- cyclo[C(C(CH₂)(CH₃))CHCHC(CH₃)CHCH](ads) + O(ads) → cyclo[C(C(CH)(CH₃))CHCHC(CH₃)CHCH](ads) + OH(ads) on Ru(0001): r2SCAN+rVV10//rev-vdW-DF2 (remark: the same calculation in rev-vdW-DF2 missed its lab check) barrier height from the separately adsorbed reactants 1.74 eV
- reaction Ti(N(CH3)2)3(Cp)* + H* → Ti(N(CH3)2)3* + CpH* on Al-terminated Al3Ti(110): optB88-vdW//rev-vdW-DF2 (remark: the same calculation in rev-vdW-DF2 missed its lab check; only an estimate, as no saddle converged) barrier height from the separately adsorbed reactants 1.79 eV
- (CH₃)₃CNH₂* + O* → (CH₃)₃CNH* + OH* step on the (110) surface of Mo: r2SCAN+rVV10//rev-vdW-DF2 (remark: the same calculation in rev-vdW-DF2 missed its lab check; a lower minimum lies just before the saddle) barrier height from the separately adsorbed reactants 0.93 eV
- surface reaction NH₃(ads) + O(ads) → NH₂(ads) + OH(ads) on Ir(111) bearing 7.8 preadsorbed O per nm², supercell area of 1.03 nm²: RPBE//rev-vdW-DF2 (remark: the top lies below the separated reactants or products) barrier height from the separately adsorbed reactants 0.61 eV, Ea,rev (from separately adsorbed products) -0.07 eV, ΔETS relative to the clean surface (gas-phase reference for both) 0.87 eV
- the reaction Rh(C2H5)(CO)2* + H* → Rh(CO)2* + C2H6* on Rh(111): rev-vdW-DF2 (remark: this method missed its lab check) barrier height from the separately adsorbed reactants 1.16 eV